Ge2O7YYb in #5; DFT-r2SCAN; average electron effective mass 40.00 m0
Br6CsLiTh in #163; r²SCAN+rVV10; centre of gravity of the occupied Br 4p states with respect to the top of the valence band -0.91 eV
GaITe in #31; r²SCAN+rVV10; convex hull distance ΔE_hull 0.0 meV/atom; cohesion energy 2.82 eV per atom; density 5.15 g/cm³; formation energy with SOC -0.484 eV per atom; vs lab value: GaITe (phase not stated): density = 4.75 g/cm³
Bi2Pt4Sb2Ti3 in #121; DFT-r2SCAN; convex hull distance ΔE_hull 16 meV/atom; cohesion energy 4.96 eV per atom; density 10.83 g/cm³; formation energy with SOC -0.705 eV per atom
Mg2Pd2PtSc5 in #127; DFT-r2SCAN; worst-axis ρ_0λ 22.9 ×10⁻¹⁶ Ω m²
Br6PuRbSc in #163; r²SCAN+rVV10; net spin moment 0.67 μ_B/atom
Ag2Cl8NiRb3 in #164; DFT-HSE06; calculated energy gap 0.00 eV
Ba3SeS2 in C2/c; r²SCAN+rVV10; bulk modulus 44 GPa